Calculated properties

| Formula | Space group | System | Theory | Remark | Result |
|---|---|---|---|---|---|
| acidic Si–O hydrolysis (cluster: Si(OSiH3)(OH)2-OSiH3, model for: SiO2, etchant: aq. H3O⁺) | - | 1 further explicit water, etchant at 1 mol/L, associative path | ωB97M-V/SMD//B3LYP-D4 | this method missed its lab check; with so few waters the barrier may be far off | gas-phase electronic part of the Gibbs energy barrier at 25 °C -76.3 kJ/mol; continuum solvation part of the Gibbs energy barrier at 25 °C 95.2 kJ/mol; zero-point part of the Gibbs energy barrier at 25 °C 11.0 kJ/mol; thermal enthalpy part of the Gibbs energy barrier at 25 °C -1.5 kJ/mol; entropic (-TΔS) part of the Gibbs energy barrier at 25 °C 50.5 kJ/mol |
| wurtzite GaN with 12.5% Mg and 12.5% Ge on the cation sublattice | - | stress-free, one quasi-random Ga36Mg6Ge6N48 cell, uniform polarization reversal through the layered hexagonal structure | r²SCAN+rVV10 | - | mean travel of the anions relative to the cations 1.268 Å; effective charge of an anion over its travel -2.99 e |
| H-terminated Si(110) (one H per surface Si atom) | - | etch step I2(g) → I (on the site's neighbour I) + I (on the site's neighbour Si), with the surface's Si-Si (the named bond) parted (the first reaction of I2 near the Si-Si chain bond of (*Si)(*SiH)SiI2; once the site has reacted with 1 HI), 1.25 nm² cell | transition-state theory on rev-vdW-DF2//r²SCAN+rVV10 | r2SCAN+rVV10 missed its lab check on barriers; a barrierless path may exist; a lower path may exist; another bond may react more easily | log10 of the rate of crossing the barrier in s⁻¹ (from the gas at 1 Torr, per free site, 250 °C) -2.4; log10 of the rate of crossing the barrier in s⁻¹ (from the gas at 1 Torr, per free site, 600 °C) -0.3; log10 of the rate constant of crossing the barrier in s⁻¹ (from the adsorbed state, 25 °C) -6.4; log10 of the rate constant of crossing the barrier in s⁻¹ (from the adsorbed state, 250 °C) 1.9; log10 of the rate constant of crossing the barrier in s⁻¹ (from the adsorbed state, 600 °C) 6.3 |
| beta-silicon nitride | - | selenium on the nitrogen site, charge -2, spin 1/2, on the N site with 3 Si at a mean 1.74 Å, about C1 symmetry, nucleus: Si with 3 N at 1.79 to 1.86 Å, 1 Se at 2.36 Å and 1 Si at 2.45 Å, 2.99 Å from the atom with the most spin | PBEsol on HSE06 geometries | this charge is never the stable one; the isotropic part lacks core polarization | isotropic ²⁹Si hyperfine coupling a -129 MHz; axial ²⁹Si hyperfine coupling b (A∥ = a + 2b) -9.15 MHz |
| alpha-alumina | R-3c, no. 167 | pair made of calcium on the aluminum site and calcium on the aluminum site, charge -1, spin 1/2, about C1 symmetry, nucleus: Al with 6 O at 1.85 to 1.98 Å, 2.76 Å from the atom with the most spin | PBEsol on HSE06 geometries | - | quadrupole coupling eQVzz/h of ²⁷Al -2.85 MHz; net spin on the atom (in its Voronoi cell) -0.003 electrons |
| α-cristobalite SiO2(101) with 4.9 single silanols per nm² | - | band of the O-C stretch of CH3 bonded to O (the 2nd highest in wavenumber of 3 such; one mode per cell) at the reacting site before the step O-Hf(OMe)3* + H2O → O-Hf(OH)(OMe)2* + MeOH (earlier: Hf(OMe)4 monomer binds at O-H and loses OMe as MeOH), 1.6 nm² cell | GGA-PBEsol | such values missed their lab check in r2SCAN+rVV10 | harmonic wavenumber 1104 cm-1 |
| reaction Hf(NH3)(Cp)* → Hf(NH2)(Cp)* + H* on Hf/N-terminated HfN(100) | - | - | harmonic transition-state theory on r²SCAN+rVV10//rev-vdW-DF2 | the same calculation in rev-vdW-DF2 missed its lab check on barriers; the barrier may be too low, as DFT didn't follow the whole path | log10 of the forward rate constant in s⁻¹ (200 °C) 11.3; log10 of the forward rate constant in s⁻¹ (300 °C) 11.4; log10 of the forward rate constant in s⁻¹ (400 °C) 11.5; log10 of the backward rate constant in s⁻¹ (300 °C, per site at unit coverages) -8.9 |
| elementary step N2H4* → NH2NH* + H* on CH2CHCH2-covered Ru(0001) with 2.9 preadsorbed CH2CHCH2 per nm² | - | 1.02 nm² cell | RPBE//rev-vdW-DF2 | any barrier to entering the layer is left out | energy of the transition state relative to the gas-phase reactant 0.79 eV |
| baddeleyite-type hafnium oxide | - | pair made of silicon on the hafnium site and silicon on the hafnium site, net spin 0 μB at charge 0 and 1 μB at charge -1 | r2SCAN meta-GGA | one charge is never the lowest (negative U); one vibration describes it poorly; the host also self-traps holes; such values missed their lab check | emission width at 0 K (hole capture at charge -1) 0.45 eV |
| additional yttrium atom in an amorphous SiOCN matrix containing 11% hydrogen | - | charge +3, Fermi level at mid-gap, mean over cells' lowest sites | DD-PBE0 on r²SCAN geometries | not checked against measurements; the glass is a bond-switching model; the glass settled further in some cells | solution energy (against a free Y atom) -3.40 eV |
| zinc-blende ZnS | F-43m, no. 216 | palladium on the zinc site | r²SCAN with HSE06 band edges | - | highest stable charge 1 e; lowest stable charge -2 e |
| interstitial-type N defect near the boundary of non-crystalline Al2O3 on non-crystalline InGa3Zn2O8 | - | 0.7 Å into the amorphous InGa3Zn2O8 from interface 2, bonded to 1 In + 2 O at charge +3, bonded to 1 Ga + 1 O + 2 Zn at charge -1, Fermi level at the VBM of amorphous InGa3Zn2O8, against N2 molecules | r2SCAN meta-GGA | one site in one model; includes a wider rearrangement of the stack; not converged with the cell's size; not checked against measurements | formation energy (charge +3) -0.43 eV |
| the reaction SiHCl3* → SiHCl2* + Cl* on Si-terminated CoSi2(111) precovered with 1.8 PF3 per nm² | - | 1.12 nm² cell | RPBE//rev-vdW-DF2 | not checked against measurements | reaction energy (each species adsorbed separately) -0.28 eV |
| the reaction Ir(cyclo[CCH2CH2CHCHCH2CH2CH])(MeCp)* → Ir(MeCp)* + cyclo[CCH2CH2CHCHCH2CH2CH]* on Ir(111) precovered with 3.7 N per nm² | - | 1.61 nm² cell | optB88-vdW//rev-vdW-DF2 | the same calculation in rev-vdW-DF2 missed its lab check on clean surfaces' barriers; DFT didn't follow the whole path | reverse activation barrier from the separately adsorbed products 2.13 eV |
| bare TiN(100) | - | Cl atom (bonded to Mo) of intact adsorbed MoOCl4, coverage 0.86 per nm² | r²SCAN ΔSCF on r²SCAN+rVV10 geometries | not checked against measurements; partly dissociated, with a bond stretched by over 18%; may be in another magnetic state | initial-state part of the Cl 2p3/2 shift (relative to Cl bonded to Mo in gaseous MoOCl4, after adding the adsorbate-free surface's work function) -3.80 eV |
| the reaction Ta(CH3)3Cl2(g) + 35/4 SiH2Cl2(g) → TaSi2(s) + 15/4 SiCl4(g) + 3 SiH3CH3(g) + 2 H2(g) + 9/2 HCl(g) | - | - | optB88-vdW//rev-vdW-DF2 | this method missed its lab check, putting depositions too far uphill | electronic reaction energy 0.92 eV; reaction free energy with each gas at 1 bar (200 °C) -0.42 eV; reaction free energy with each gas at 1 bar (300 °C) -0.67 eV; reaction free energy with each gas at 1 bar (400 °C) -0.93 eV |
| gas-phase abstraction reaction of Ti(CH3)Cl3 with OH to give Ti(CH2)Cl3 and H2O | - | - | ωB97M-V//ωB97X-D3(BJ) | this method missed its lab check on activation energies | activation enthalpy at 298 K (from separated reactants, doublet path) 5.7 kJ/mol |
| amorphous In-Ga-Zn-O (In:Ga:Zn = 2:1:3) | - | O atom (bonded to 2 In and 2 Zn; 2.78 Å from the defect) at an O vacancy holding one H (charge +1; as H on metal; the missing O was bonded to 2 In and 1 Ga; nearest metals In at 2.1 Å, In at 2.3 Å, Ga at 2.7 Å, Zn at 3.0 Å and Ga at 3.2 Å) | HSE06 on r²SCAN geometries | such values missed their lab check; a learned potential made the glass; includes a lasting rearrangement of the glass | quadrupole coupling C_Q of ¹⁷O 3.51 MHz |
| gallium nitride (GaN) | - | pair made of manganese on the gallium site and fluorine on the nitrogen site, charge +1, spin 5/2, about Cs symmetry, nucleus: Ga with 4 N at 1.90 to 1.97 Å, 3.2 Å from the atom with the most spin, mean of 2 alike | HSE06 hybrid DFT | the isotropic part lacks core polarization | isotropic ⁶⁹Ga hyperfine coupling a 10.9 MHz; axial ⁶⁹Ga hyperfine coupling b (A∥ = a + 2b) 0.73 MHz |
| clean (111)-oriented Cu2O surface | - | surface O atom (bonded to 3 Cu, and to Si of the adsorbate; 0.3 Å above the adsorbate-free surface's top heavy atom) beside reacted Si2Cl6 (split into Cl4Si2 (on Cu and O) and 2 × Cl (on Cu)), coverage 0.81 per nm² | r²SCAN ΔSCF on r²SCAN+rVV10 geometries | its lab check passed, but had no case like this; another termination may be more stable; the surface is metastable, as it has a lower form; other products may be lower; less sure, as electrons probably drifted into a level that the hole pulls down | core-level O 1s binding energy (from the vacuum level of the adsorbate-free surface, calibrated to one measured line) 536.14 eV; core-level O 1s binding-energy shift (relative to the substrate's own line) 0.41 eV; final-state (screening) part of the O 1s shift (relative to the substrate's own line) 0.64 eV |
| silicon carbide (SiC) | P63mc, no. 186 | Si-site Ge at an a-type TED, 4H polytype, Burgers vector 1/3⟨11-20⟩, line along [0001], glide plane (1-100), lowest core structure found, one defect per 10.1 Å of line | r2SCAN meta-GGA | this method missed its lab check in Si; may not be converged with the cell's size; a better reconstructed core would probably bind less | binding energy to the dislocation (positive if they attract, charge 0) 0.62 eV |
| F-doped Σ13 (431)[-111] symmetric tilt grain boundary in fcc Cu | - | one solute atom per 0.98 nm² | RPBE | only its sign in r2SCAN was checked against measurements | Rice-Wang change in the work of separation per solute atom (negative if embrittling) (solute left where the cleavage finds it) -1.44 eV |
| unsupported 6-cation-layer (010) slab cleaved from ferroelectric o-ZrO2 (Pca21) | - | polar axis c, with 4 H2O taken up on each face per 27 Å² cell | r²SCAN+rVV10 | this method missed its lab check; the bare film is only metastable | energy change from the bare film (per H2O taken up, negative if favorable) -1.304 eV |
| rutile GeO2 (P42/mnm) with W on 4.17% of the Ge sites (1.5×10²¹ cm⁻³) | - | periodic array of neutral dopants, at the undoped r2SCAN lattice, site symmetry mmm, no spin-orbit coupling | r2SCAN meta-GGA | not checked against measurements; another form is close in energy, and other methods may prefer it; dopant states pin the Fermi level, so the carrier count is an estimate | calculated mean energy of the majority-spin W d level in the gap (above the valence band edge) 1.69 eV; calculated bottom of the majority-spin W d level in the gap (above the valence band edge) 1.68 eV; calculated top of the majority-spin W d level in the gap (above the valence band edge) 1.70 eV; filling of the majority-spin W d level in the gap 100 %; share on W of the majority-spin W d level in the gap 77 % |
| amorphous Ga-Zn oxide (Ga:Zn = 1:2) | - | O atom (bonded to 1 Ga and 3 Zn; 3.49 Å from the defect) at an O vacancy with one H 2.6 Å away (charge -1; as H on metal; the missing O was bonded to 4 Zn; the metals nearest to the vacant site are Zn at 1.5 Å, Zn at 1.6 Å, Zn at 1.8 Å, Zn at 2.1 Å and Zn at 3.5 Å) | r2SCAN meta-GGA | such values missed their lab check; a learned potential made the glass; metals trap two of the electrons, and in HSE06 such forms are almost never as stable as charge +1 | quadrupole coupling C_Q of ¹⁷O -3.60 MHz; field-gradient asymmetry η 0.64 |
| neutral hydrolysis in water of the Ti–O bond in the Ti silicate cluster model TiF3–OSi(OH)3 | - | 3 further explicit waters, in pure water, hydrolysis | PBE0-D3(BJ)/SMD//B3LYP-D4 | this method missed its lab check; the change with temperature is unreliable; rough, as its top isn't a saddle; the metal has fewer neighbors than in many solids, so may react far more easily than its film; the metal may hold too few waters; ωB97M-V's barriers on metals are below measured ones; forms with a further bridge, which can be much lower, were left out | log10 of the Eyring rate per bond in s⁻¹ (80 °C, in pure water) 7.6; log10 of the Eyring rate per bond in s⁻¹ (160 °C, in pure water) 8.7 |
| ordered In0.75Al0.25As | P-43m, no. 215 | rhenium on the aluminum site, an ordered alloy, in the growth that favours it most, with chemical potentials relative to the elements of 0 eV for Re and -1.04 eV for Al | r²SCAN+rVV10 with HSE06 band edges | not checked against measurements | formation energy with Fermi level at valence band top (charge +3) 2.23 eV; formation energy with Fermi level at valence band top (charge +2) 1.73 eV; formation energy with Fermi level at valence band top (charge +1) 2.02 eV; formation energy with Fermi level at valence band top (charge 0) 2.59 eV; formation energy with Fermi level at valence band top (charge -1) 4.11 eV; formation energy with Fermi level in mid gap 2.54 eV |
| amorphous InGaZnO4 with 6.9 OH/nm² | - | band of the rock of CH3 bonded to C (mixed with the C-C stretch of CH3 bonded to C; the 3rd highest in wavenumber of 3 such; 2 modes per cell) at the reacting site after the step O-AlMe(OiPr)* + H2O → O-Al(OH)(OiPr)* + CH4 (earlier: AlMe2(OiPr) monomer binds at O-H and loses Me as CH4), 1.2 nm² cell | r²SCAN+rVV10 | such values missed their lab check in r2SCAN+rVV10; one small patch, and a learned potential made the glass; the product may have lower forms | harmonic wavenumber (intensity-weighted mean) 938 cm-1; harmonic wavenumber with D in place of H 717 cm-1 |
| SiH2I2* → SiH2I* + I* step on a CoSi(100) slab with Co/Si termination and 0.6 iPr-dad per nm² already adsorbed | - | 1.56 nm² cell, iPr-dad: 1,4-diisopropyl-1,4-diazabutadiene | optB88-vdW//rev-vdW-DF2 | the same calculation in rev-vdW-DF2 missed its lab check on clean surfaces' barriers; an adsorbed state may be short-lived; it may split as it lands | activation barrier from the adsorbed reactant 0.15 eV |
| pristine nickel (111) substrate | - | O atom (in ClMoO2; bonded to Mo, and to Ni of the surface; one of 2 alike) of the adsorbed product of the step MoO2Cl2 → MoO2Cl* + Cl*, coverage 1.20 per nm² | r²SCAN+rVV10 | the product may have lower forms | bond length O-Mo 1.76 Å; bond length O-Ni (to the surface) 1.97 Å; height above the adsorbate-free surface's top heavy atom 2.1 Å |
| Cr at the Σ3 (111)[1-10] symmetric tilt grain boundary in bcc Mo | - | substituting on the most open Mo site, one solute atom per 0.69 nm² | r2SCAN meta-GGA | this method missed its lab check | segregation energy from a substitutional site in bulk Mo (negative if bound) -0.21 eV |
| bare anatase TiO2(101) | - | ordered monolayer of the carboxylic acid C5H10O2 (R-COOH → RCOO* + H*, R = butyl, H* on a surface anion) | BEEF-vdW on rev-vdW-DF2 geometries | not checked against measurements; a small difference, which magnifies errors | reaction energy per added molecule (on going from 2.58 to 3.45 per nm², negative if favourable) -0.9 eV |